{"formula": "amorphous In-Ga-O with In:Ga = 1:2", "case": "O atom (bonded to 1 In and 2 Ga; 3.97 Å from the defect) at an O vacancy with one H 2.3 Å away (charge -1; as H on metal; the missing O was bonded to 1 In and 3 Ga; the metals nearest to the vacant site are Ga at 1.6 Å, Ga at 1.7 Å, Ga at 2.3 Å, In at 2.7 Å and Ga at 3.3 Å)", "xc": "LAK on r2SCAN geometries", "remark": "such values missed their lab check; a learned potential made the glass; metals trap two of the electrons, and in HSE06 such forms are almost never as stable as charge +1", "NQCC C_Q for ¹⁷O [MHz]": -5.11}
{"formula": "amorphous In-Zn-O with In:Zn = 1:5", "case": "O atom (bonded to 3 Zn; to 4 Zn without the defect; 3.20 Å from the defect) at an O vacancy holding one H (charge +1; as H on metal; the missing O was bonded to 4 Zn; nearest metals Zn at 1.9 Å, Zn at 2.0 Å, Zn at 2.1 Å, Zn at 2.1 Å and Zn at 3.5 Å)", "xc": "DFT (r2SCAN)", "remark": "such values missed their lab check; a learned potential made the glass", "NQCC C_Q for ¹⁷O [MHz]": 4.53, "EFG asymmetry parameter η": 0.32}